Simulation summary

Compound & Symmetry & Case & Method & Remark & Result \\
\hline
SiH2(NHtBu)2 adsorbed on hydroxylated hexagonal La2O3(0001), with 10.0 OH per nm² & - & coverage 0.83 per nm², intact & rev-vdW-DF2//r2SCAN+rVV10 & not checked against measurements; one of several forms of this termination; the surface is metastable, as it has a lower form; a bond of the surface opens & adsorption energy (negative if bound) -0.95 eV \\
boron-containing Σ = 7 (321)[$\bar{1}$11] symmetrical tilt boundary in face-centred cubic Rh & - & interstitial, 3.7 solute atoms per nm² & DFT (r2SCAN) & - & shortest B-Rh distance 2.16 Å; Bader charge of the B solute 0.12 e; expansion normal to the boundary, relative to the clean one 0.13 Å \\
α-quartz O$_2$Si & - & substitutional Li on the Si site, in the growth that favours it most, with chemical potentials relative to the elements of -3.14 eV for Li and -6.86 eV for Si & r2SCAN with HSE06 band edges + a polaron self-interaction correction & not checked against measurements & formation energy with Fermi level at valence band top (charge -2) 13.03 eV; formation energy with Fermi level in mid gap 5.23 eV \\
aqueous cleavage of the Si-Si bond of SiH3-SiH3 (a cluster model of silicon) by water (helped by F⁻) & - & 3 further explicit waters, etchant at 1 mol/L, direct path with no adduct & ωB97M-V/C-PCM//B3LYP-D4 & this method missed its lab check; no saddle was found, so a constrained structure stands in for it & Gibbs energy of the first transition state relative to the separated reactants (Si-O forms, Si-Si breaks and H transfer, 25 °C) 98.1 kJ/mol \\
initial complex of AlF$_3$ with Zn(C$_2$H$_5$)$_2$ on the gas-phase ligand-exchange pathway to Al(C$_2$H$_5$)F$_2$ + Zn(C$_2$H$_5$)F & - & singlet & PW6B95-D3(BJ)//ωB97X-D3(BJ) & not checked against measurements & enthalpy at 298 K relative to the separated reactants -60.2 kJ/mol \\
gas-phase dissociative electron attachment e⁻ + MoCpH(CO) → MoH(CO)⁻ + Cp & - & - & PBE0-D3(BJ)//ωB97X-D3(BJ) & not checked against measurements; a ground state's spin is unsure & thermochemical threshold energy at 0 K 2.82 eV \\
hydrogen interstitial in a-InGaZnO$_4$ & - & 168-atom sample no. 3, Fermi level at the conduction band minimum, against ½H2 & HISS & a learned potential made the glass; the activation energy is too high, to judge by measurements; the highest saddle's energy is only estimated & lowest formation energy plus long-range migration barrier (charge +1) 0.75 eV \\
Pca2₁ ZrO$_2$ with 3.12% Mg on cation sites, compensated by vacancies on 1.56% of O sites & - & (111) film at +2% biaxial strain, one quasi-random Zr31MgO63 cell, single domain, axis 1 the long one and 3 along the polarization as counted from fluorite & DFT (PBEsol) & not checked against measurements & elastic constant C44 66 GPa; elastic constant C55 53 GPa; elastic constant C66 89 GPa \\
Pd$_5$SiSn & P4/mmm, #123 & r2SCAN structure & LAK + Boltzmann transport with a constant relaxation time & the same calculation in r2SCAN missed its lab check on Hall coefficients for a constant mean free path & ordinary weak-field Hall coefficient at 295 K (negative if electron-like) (field along a) 7.72 ×10⁻¹⁰ m³/C; ordinary weak-field Hall coefficient at 295 K (negative if electron-like) (field along c) 2.40 ×10⁻¹⁰ m³/C; ordinary weak-field Hall coefficient at 295 K (negative if electron-like) (averaged over directions) 5.94 ×10⁻¹⁰ m³/C \\
RuI⁻ formation by electron attachment to gas-phase RuI$_2$ with loss of a neutral iodine atom & - & - & B2GP-PLYP-D3(BJ)//ωB97X-D3(BJ) & not checked against measurements & thermochemical threshold energy at 0 K 1.17 eV \\
the gas-phase dissociative ionization e⁻ + SiMe3(NCO) → SiMe3⁺ + NCO + 2 e⁻ & - & - & PBE0-D3(BJ)//ωB97X-D3(BJ) & not checked against measurements & thermochemical threshold energy at 0 K 11.48 eV \\
N2O adsorbed on Si0.5Ge0.5(100), with OH on each dimer's Si and H on its Ge, on alternate sides of the row & - & coverage 0.82 per nm², reacted: split into N2 (unbound) and O (on Si), 1 N-O bond opened & RPBE-D3//r2SCAN+rVV10 & not checked against measurements; one random arrangement of the alloy; other products may be lower & reactive adsorption energy from the gas (negative if exothermic) -3.95 eV \\
gas-phase dissociative electron attachment e⁻ + InCl2(NHtBu) → InCl(NHtBu) + Cl⁻ & - & - & PBE0-D3(BJ)//ωB97X-D3(BJ) & not checked against measurements & thermochemical threshold energy at 0 K 0.26 eV \\
aqueous cleavage of the Zn-O bond of Zn(OH)(H2O)2-OIn(OH)2(H2O) (a cluster model of an oxide of In, Ga, Zn or Sn, such as IGZO or ITO) by oxalic acid & - & 3 further explicit waters, etchant at 1 mol/L, a path on which the metal first binds the new group & r2SCAN-D4/SMD//B3LYP-D4 & this method missed its lab check; includes the metal's uptake of water; the metal may hold too few waters; forms with a further bridge, which can be much lower, were left out & Gibbs energy of the reactant complex relative to the separated reactants (25 °C) -62.6 kJ/mol; Gibbs energy of the first transition state relative to the separated reactants (Zn-O forms, 25 °C) -58.1 kJ/mol; Gibbs energy of the first intermediate relative to the separated reactants (with the bond whole and a new group other than water on the metal, 25 °C) -79.2 kJ/mol; Gibbs energy of the second intermediate relative to the separated reactants (with the bond whole and a new group other than water on the metal, 25 °C) -104.6 kJ/mol; Gibbs energy of the product complex relative to the separated reactants (25 °C) -74.2 kJ/mol \\
the gas-phase reaction AlMe2 → AlMe + Me & - & - & ωB97M(2)//PBE0-D3(BJ) & not checked against measurements & bond dissociation enthalpy at 298 K 181.9 kJ/mol \\
O$_2$Zr & Pca2$_1$, #29 & substitutional Mo on the Zr site & hybrid DFT (HSE06) & less sure for a partly filled d or f shell; a charge may not be stable; the host's gap may be too narrow & transition level above valence band (-1/-2) 5.08 eV; transition level below conduction band (-1/-2) 0.45 eV; transition level above valence band (-2/-3) 5.21 eV; transition level below conduction band (-2/-3) 0.32 eV \\
reaction Mo((CH3)3CN)2(N(CH3)2)2(g) → Mo(s) + 2 CH3C(CH2)CH3(g) + 4 HCN(g) + 5 H2(g) & - & - & rev-vdW-DF2 & this method missed its lab check, putting depositions too far uphill & electronic reaction energy 8.91 eV; reaction free energy with each gas at 1 bar (200 °C) 0.59 eV; reaction free energy with each gas at 1 bar (300 °C) -0.84 eV; reaction free energy with each gas at 1 bar (400 °C) -2.28 eV \\
Heusler Rh2CuSn & Fm-3m & r2SCAN structure & r2SCAN + spin-orbit coupling & - & mean Fermi velocity 7.07 ×10⁵ m/s \\
a-Ga-Zn-O (cation ratio Ga:Zn = 1:1) & - & O atom (bonded to 2 Ga and 1 Zn at 1.85 to 1.95 Å) (the lower in coupling of 2 such), defect-free, quenched sample 1 & DFT (r2SCAN) & such values missed their lab check; a learned potential made the glass & quadrupole coupling C_Q of ¹⁷O -3.06 MHz; field-gradient asymmetry η 0.75 \\
rutile TiO$_2$ supercell (8 formula units) containing 1 oxygen vacancy and 2 Lu substituting for Ti & - & lowest arrangement found, stress-free, space group Imm2 & r2SCAN+rVV10 & not checked against measurements; 4f levels left out & share of O in the valence band edge 0.99; share of Ti in the conduction band edge 0.89; share of O in the conduction band edge 0.09 \\
gas-phase dissociative ionization e⁻ + InF3(py) → InF2(py)⁺ + F + 2 e⁻ & - & py: pyridine & r2SCAN-D4//ωB97X-D3(BJ) & not checked against measurements & thermochemical threshold energy at 0 K 11.69 eV \\
AlN(10-10), with one NH2 on each top Al and one H on each top N & - & reaction N-H* + WF6 → N-WF5* + HF (first ligand exchange), 0.93 nm² cell & rev-vdW-DF2//r2SCAN+rVV10 & r2SCAN+rVV10 missed its lab check on barriers; other bonds change too & activation barrier (from the adsorbed state) 0.80 eV; transition-state energy (relative to the separated reactants) -0.31 eV; reverse barrier (from the adsorbed products) 1.00 eV; overall barrier (largest rise from any state to a later one, desorption included) 0.80 eV \\
the reaction RhH(PF3)4* → Rh(PF3)4* + H* on Si-terminated MnP-type RhSi(011) (axes b < a < c) & - & - & r2SCAN+rVV10//rev-vdW-DF2 & the same calculation in rev-vdW-DF2 missed its lab check & activation barrier from the adsorbed reactant 0.24 eV; energy of the transition state relative to the gas-phase reactant -0.55 eV \\
Al & Fm-3m & F-H pair (F off-centre on a vacant Al site and interstitial H), 108-site supercell, 2.15 Å apart, sharing 1 host neighbour, F beside 3 Al, H beside 3 Al & PBEsol on rescaled r2SCAN geometries & not checked against measurements; takes r2SCAN's k-mesh correction, which is too large for this functional; may include binding to the vacancy beside F; the interaction reaches far, so further shells and periodic images may matter & binding energy (positive if they attract) 0.252 eV \\